crystal & functional & remark & migration barrier of the Zn interstitial or interstitialcy (along [1-40]) [eV] \\
\hline
Zn diffusion along the Σ17 (410)[001] symmetric tilt grain boundary in fcc Cu & DFT-r2SCAN & this method missed its lab check; may depend on the cell's width & 1.21 \\